Calculated properties

crystal  symmetry  method  result
AlScZnMgSe5  R3m  optB86b-vdW  cell volume per atom 24.3 Å3/atom
Sn2Sr (01-11) surface  P-3m1  r2SCAN  surface energy 0.50 J/m^2